crystal & space group & system & functional & remark & result \\
\hline
Hg3CdS4 & I-42m, No. 121 & F at the S position & DFT-HSE06 & - & (+/0) defect level above the top of the valence band 0.82 eV; (+/0) defect level below the bottom of the conduction band 0.00 eV \\
Ba2AsSe3Br & Pnma & Se vacancy, site 8d at 0.21 0.0 0.42 & r²SCAN+rVV10 with HSE06 band edges & further charges may be stable & (2+/+) defect level above the top of the valence band 0.59 eV; (2+/+) defect level below the bottom of the conduction band 2.00 eV; (+/0) defect level above the top of the valence band 0.92 eV; (+/0) defect level below the bottom of the conduction band 1.67 eV \\
luzonite-type Ga3AlAs4 & - & As vacancy & r²SCAN with HSE06 band edges & - & (3+/+) defect level above the top of the valence band 0.08 eV; (3+/+) defect level below the bottom of the conduction band 1.58 eV; (+/0) defect level above the top of the valence band 0.79 eV; (+/0) defect level below the bottom of the conduction band 0.87 eV; (0/-) defect level above the top of the valence band 0.83 eV; (0/-) defect level below the bottom of the conduction band 0.83 eV \\
Ca2Sb2S5 & P21/c, No. 14 & Sn at the Sb position, 4e (0.12, 0.74, 0.57) & r²SCAN+rVV10 with HSE06 band edges & - & (0/-) defect level above the top of the valence band 0.68 eV; (0/-) defect level below the bottom of the conduction band 1.46 eV \\
ZnTe & - & Te vacancy & DFT-HSE06 & v_Te can rearrange into a lower defect & (2+/0) defect level above the top of the valence band 1.07 eV; (2+/0) defect level below the bottom of the conduction band 1.17 eV \\
CaCuAs & P63/mmc, No. 194 & H interstitial defect & r²SCAN with HSE06 band edges & - & (0/-) defect level above the top of the valence band 0.01 eV; (0/-) defect level below the bottom of the conduction band 0.51 eV \\
Ba2Si & Pnma & interstitial Si & DD-RSH-CAM & further charges may be stable & (2+/+) defect level above the top of the valence band 0.05 eV; (2+/+) defect level below the bottom of the conduction band 0.13 eV \\
CaHAsO4·H2O & Pbcn, No. 60 & H vacancy, Wyckoff position 8d at (0.19, 0.24, 0.31) & DFT-HSE06 & - & (+/0) defect level above the top of the valence band 1.81 eV; (+/0) defect level below the bottom of the conduction band 4.47 eV; (0/-) defect level above the top of the valence band 2.01 eV; (0/-) defect level below the bottom of the conduction band 4.26 eV \\